Computed values

1. BaMg2Si2 (I4/mmm), (100) surface, 13.8 Å film: MACE-MPA-0 (machine-learned potential) surface formation energy 0.83 J/m^2
2. AgAl3(010) surface (Pmmn), 8.0 Å thick film: optB88-vdW (remark: doubtful: it includes the strain energy of another functional's geometry) surface formation energy 1.04 J/m^2
3. La2GaTe (R-3m), (11-20) surface, 8.6 Å film: GGA-PBEsol surface formation energy 0.92 J/m^2
4. TlO4Br(001) surface (Pnma), 7.6 Å thick film: MS0 (remark: doubtful: it includes the strain energy of another functional's geometry) surface formation energy 0.10 J/m^2
5. W4Rh5Zn(110) surface (P4/mmm), 7.8 Å thick film: r²SCAN surface formation energy 3.07 J/m^2
6. SrMg5Pd2(010) surface (Immm), 8.2 Å thick film: GGA-PBEsol surface formation energy 0.79 J/m^2
7. Y6Zn5Al(010) surface (Cmmm), 15.0 Å thick film: r²SCAN surface formation energy 1.15 J/m^2
8. RbLiHgF6(11-20) surface (P312), 8.1 Å thick film: HSE (remark: doubtful: it includes the strain energy of another functional's geometry) surface formation energy -0.06 J/m^2
9. Nb3Ru4Cu(100) surface (I4/mmm), 6.6 Å thick film: GGA-PBEsol surface formation energy 2.65 J/m^2
10. Ba2MgAu(110) surface (P4/mmm), 5.7 Å thick film: PET-OMat-S (machine-learned potential) surface formation energy 0.28 J/m^2
11. Zr4NbZn5 (P4/mmm), (110) surface, 4.8 Å film: HSEsol (remark: doubtful: it includes the strain energy of another functional's geometry) surface formation energy 1.94 J/m^2
12. anatase TiO2 (I41/amd), (101) surface, 7.0 Å film: SevenNet-l3i5+D3(BJ) (machine-learned potential) surface formation energy 0.75 J/m^2 [measured: TiO2 (anatase, I41/amd): mean surface energy 0.74 J/m² (anhydrous surface)]
13. B19 TiAu (Pmma), (100) surface, 9.2 Å film: PET-OMat-S (machine-learned potential) surface formation energy 1.41 J/m^2
14. BaMgAg(100) surface (P4/nmm), 4.7 Å thick film: GGA-PBEsol surface formation energy 0.53 J/m^2
15. BaRh2Sb (R-3m), (10-10) surface, 7.8 Å film: r²SCAN surface formation energy 1.06 J/m^2
16. Ca2Cu3Zn(10-10) surface (P63/mmc), 13.8 Å thick film: r²SCAN surface formation energy 0.71 J/m^2
17. NbNiCuAl (F-43m), (110) surface, 8.5 Å film: r²SCAN surface formation energy 1.97 J/m^2
18. GdTe2 (gadolinium ditelluride) (P4/nmm), (100) surface, 4.4 Å thick film: GGA-PBEsol surface formation energy 0.54 J/m^2
19. LaAgF4(101) surface (P4/mmm), 9.9 Å thick film: SG4 (remark: doubtful: it includes the strain energy of another functional's geometry) surface formation energy 0.31 J/m^2
20. calcium metagermanate perovskite(100) surface (Pnma), 10.6 Å thick film: rigid-ion Morse (force field) (remark: doubtful) surface formation energy 1.88 J/m^2
21. VNiSi(100) surface (Pnma), 11.8 Å thick film: HSE (remark: doubtful: it includes the strain energy of another functional's geometry) surface formation energy 3.18 J/m^2
22. Pt6Cu5Al(010) surface (Cmmm), 5.9 Å thick film: MACE-MPA-0 (machine-learned potential) surface formation energy 1.64 J/m^2
23. Ga2AlB2As5(11-20) surface (R3m), 3.7 Å thick film: r²SCAN surface formation energy 0.46 J/m^2
24. SrPd2P4(100) surface (I4/mmm), 10.3 Å thick film: r²SCAN surface formation energy 0.58 J/m^2